Formula, Space group, Theory, Bulk modulus [GPa]
Fe₃ZnC, R3̄m, r2SCAN meta-GGA, 161